Simulation summary

Compound & Space group & Case & measured & Method & Shear modulus [GPa] & Young modulus [GPa] \\
\hline
HoCrTeO$_{6}$ & P$\bar{3}$1c & - & - & r²SCAN+U & 84 & 216 \\
EuHgPb & P6$_{3}$mc & - & - & r2SCAN & 23.8 & 60 \\
CaGaSi & P$\bar{6}$m2 & - & - & r2SCAN & 46 & 111 \\
ordered Cs$_{0.5}$Na$_{0.5}$H & I$\bar{4}$2d & - & - & r2SCAN & 4 & 11 \\
KPdSbO$_{5}$ & C2/m & - & - & r²SCAN+rVV10 & 21 & 56 \\
La$_{3}$Ga & Pm$\bar{3}$m & - & - & r2SCAN & 17 & 44 \\
V3Re5B4 & P1 & - & - & r2SCAN & 181 & 463 \\
Na2TiGeO5 & P4/nmm & - & - & r2SCAN & 48 & 124 \\
chromium aluminium carbide MAX phase & P6$_{3}$/mmc & - & shear modulus 121 GPa (ceramic), Young's modulus 282 GPa (polycrystal, 298 K, dense hot-pressed sample) & r2SCAN & 134 & 317 \\
Pb$_{4}$SnSe$_{5}$ & R$\bar{3}$m & - & - & r²SCAN+rVV10 & 31 & 78 \\
SrThF$_{6}$ & P4$_{2}$/m & no spin & - & r²SCAN+rVV10 & 11 & 32 \\
GdScAl$_{2}$ & Fm$\bar{3}$m & - & - & r2SCAN & 37 & 94 \\